First-principles data

## HfCp(NMe2)3 adsorbed on Si(111), with one Cl on each top Si atom, non-dissociative adsorption, θ = 0.87 nm⁻²
r²SCAN+rVV10 results
remark: not checked against measurements; the gap nearly closes, so it's sensitive to the cell and method
adsorption energy (negative if bound): -0.60 eV

## a-Ga₂O₃, O atom (bonded to 3 Ga; 3.18 Å from the defect) at interstitial H (charge -1; as H on metal; nearest metals Ga at 1.5 Å, Ga at 2.5 Å, Ga at 2.8 Å, Ga at 3.2 Å and Ga at 3.4 Å)
LAK on r²SCAN geometries results
remark: such values missed their lab check; a learned potential made the glass; usually not the lowest form at this charge
quadrupole coupling C_Q of ¹⁷O: 4.69 MHz

## substitutional La replacing Hf at the monoclinic HfO₂ (110) twin boundary, charge state q = -1, one solute per 1.15 nm² of boundary
DFT (PBEsol) results
remark: not checked against measurements; no finite-size charge correction
segregation energy from a substitutional site in bulk HfO2 (negative if bound) (most stable site): -0.92 eV

## Ni₂Si [Pnma], dissolved Al, Δμ_i ≤ 0 and vacancy E_f ≥ 0 as the only bounds on the rich limits, no limits from other compounds
RPBE on r²SCAN geometries results
remark: not checked against measurements
equilibrium activation energy of diffusion as an interstitial, from its most stable site (Ni-rich): 5.39 eV
equilibrium activation energy of diffusion as an interstitial, from its most stable site (Si-rich): 3.84 eV

## the reaction Mo((CH3)3CN)2Cl2* → Mo((CH3)3CN)Cl2* + (CH3)3CN* on Mo(110) precovered with 3.4 C2H5 per nm², 1.75 nm² cell
rev-vdW-DF2 results
remark: this method missed its lab check on clean surfaces' barriers
energy of the transition state relative to the gas-phase reactant: -3.27 eV
energy of the transition state less that on the clean surface, both relative to the gas: 1.83 eV

## the reaction cyclo[CH(SiCl2)CHCHCHCH]* → (Cp)* + SiCl2* on Si-terminated HfSi(210) (axes b < c < a)
RPBE//rev-vdW-DF2 results
remark: not checked against measurements
reaction energy (each species adsorbed separately): -0.38 eV

## α-cristobalite SiO₂(101) surface with 4.9 single silanol groups/nm², reaction O-AlMe2* + AcOH → O-AlMe(OAc)* + CH4 (co-reactant's ligand exchange; following O-H* + AlMe3 → O-AlMe2* + CH4; the grafted Al is bonded to one O and one OH of the surface), cell area 1.63 nm²
transition-state theory on RPBE//r²SCAN+rVV10 results
remark: r2SCAN+rVV10 missed its lab check on barriers
log10 of the rate constant of crossing the barrier in s⁻¹ (from the adsorbed state, 100 °C): 9.4
log10 of the rate constant of crossing the barrier in s⁻¹ (from the adsorbed state, 200 °C): 10.3
log10 of the rate constant of crossing the barrier in s⁻¹ (from the adsorbed state, 300 °C): 10.9
log10 of the rate constant of crossing the barrier in s⁻¹ (from the adsorbed state, 400 °C): 11.2

## hafnium-doped In₂O₃ (Ia-3) containing 4.8×10²⁰ cm⁻³ of substitutional Hf_In (1.56% of that sublattice), neutral periodic dopants (6 O neighbours), undoped r2SCAN lattice, 2 site symmetry
DFT (r2SCAN) results
remark: not checked against measurements; another form is close in energy, and other methods may prefer it
mean nearest-neighbor distance of Hf: 2.099 Å
shortest nearest-neighbor distance of Hf: 2.051 Å
longest nearest-neighbor distance of Hf: 2.171 Å
displacement of Hf from the lattice site: 0.00 Å
mean nearest-neighbor distance of the replaced atom in the undoped host: 2.189 Å
mean linear lattice strain if the cell were freed: 0.052 %

## GaN (P63mc) with Pb on 6.25% of the Ga sites (2.7×10²¹ cm⁻³), periodic array of neutral dopants, at the undoped r2SCAN lattice, no spin-orbit coupling
HSE06 on r²SCAN geometries results
remark: not checked against measurements; its carriers are neither clearly free nor bound
calculated mean energy of the majority-spin impurity band in the gap (above the valence band edge): 2.61 eV
calculated bottom of the majority-spin impurity band in the gap (above the valence band edge): 1.65 eV
calculated top of the majority-spin impurity band in the gap (above the valence band edge): 2.98 eV
filling of the majority-spin impurity band in the gap: 91 %
share on Pb of the majority-spin impurity band in the gap: 34 %
share on Pb's neighbors of the majority-spin impurity band in the gap: 53 %

## Ge(111), with one H on each top Ge atom, etch step (*Ge)Ge(OH)3 + H2O(g) → *GeH + Ge(OH)4(g) (H2O breaking the last Ge-Ge back bond), 1.25 nm² cell
HSE06-D3(BJ)//r²SCAN+rVV10 results
remark: its k-points omit Γ, so the gap may be too wide
calculated gap of the thin slab with its surface states (before the step): 1.82 eV
highest occupied level of the slab (before the step, relative to vacuum): -5.00 eV
lowest unoccupied level of the slab (before the step, relative to vacuum): -3.18 eV
calculated gap of the thin slab with its surface states (at the transition state): 1.79 eV
calculated gap of the thin slab with its surface states (after the step, with any gaseous product gone): 1.82 eV
highest occupied level of the slab (after the step, with any gaseous product gone, relative to vacuum): -4.87 eV

## O_i point defect near the SiO₂-on-Si₃N₄ interface, distance to interface 2 = 1.5 Å, in a-Si₃N₄, CN(Si) = 3 at q = +2, CN(Si) = 2 at q = -2
DFT (r2SCAN) results
remark: one site in one model; the defect moves or rebonds away from this site; its depth differs with its charge; the same calculation in HSE06 missed its lab check
transition level above valence band of amorphous Si3N4 (0/-2): 1.27 eV

## MgZnO2 [Pmc21], Rh on Zn's site, an ordered alloy, with the pure elements as reservoirs
rev-vdW-DF2 with HSE06 band edges results
remark: not checked against measurements
formation energy with Fermi level in mid gap: 3.87 eV
most stable charge with Fermi level in mid gap: 1 e

## bare Al(111), C atom (in C2H5; bonded to 3 H and C) of reacted GaEt3 (split into C4H10Ga (on Al) and C2H5 (on Al)), coverage 0.91 per nm²
r²SCAN ΔSCF on r²SCAN+rVV10 geometries results
remark: not checked against measurements; other products may be lower
core-level C 1s binding-energy shift (relative to C bonded to 3 H and C in gaseous GaEt3, after adding the adsorbate-free surface's work function): -1.84 eV
initial-state part of the C 1s shift (relative to C bonded to 3 H and C in gaseous GaEt3, after adding the adsorbate-free surface's work function): 0.19 eV
final-state (screening) part of the C 1s shift (relative to C bonded to 3 H and C in gaseous GaEt3, after adding the adsorbate-free surface's work function): -2.03 eV

## gallium and yttrium co-doped zinc blende AlN, 16.7 at.% Ga and 16.7 at.% Y on the cation sublattice, cell and ions relaxed to zero stress, single Al₃₂Ga₈Y₈N₄₈ SQS cell
r²SCAN+rVV10 results
mean Bader charge of Al: 2.48 e
mean Bader charge of Y: 1.96 e
mean Bader charge of Ga: 1.59 e
mean Bader charge of N: -2.25 e

## amorphous multicomponent oxide with In, Ga and Zn cations in a mole ratio of 3:1:2, O atom (of a hydroxyl; neighbours Zn at 1.88 Å (which has 4 O), Zn at 1.97 Å (5 O); H at 0.972 Å; 0.97 Å from the defect) at interstitial H (charge +1; as a hydroxyl; nearest metals Zn at 2.3 Å, Zn at 2.5 Å, Zn at 2.8 Å, Ga at 3.1 Å and Zn at 3.1 Å)
DFT (r2SCAN) results
remark: not checked against measurements; a learned potential made the glass; without the cell's charged background, about 0.2 eV higher per unit of positive charge; with the core hole its sign may differ
initial-state O 1s binding-energy shift (relative to its element's mean in the defect-free film): 0.41 eV
initial-state O 1s binding-energy shift (relative to the same atom without the defect): 0.67 eV

## Al₃Ru₂ [I4/mmm], free-standing 1.34 nm diameter [100] nanowire, 32-atom Al₁₉Ru₁₃ repeat unit, axial transport at 300 K
DFT (r2SCAN) results
remark: not checked against measurements; magnetic here, unlike the bulk, perhaps spuriously; its moments gain little, and may vanish with more k-points; another spin state competes
ballistic conductance (Fermi level shifted by -0.2 eV): 12.0 G₀
ballistic conductance (Fermi level shifted by -0.1 eV): 12.9 G₀
ballistic conductance (Fermi level shifted by +0.1 eV): 11.1 G₀
ballistic conductance (Fermi level shifted by +0.2 eV): 11.9 G₀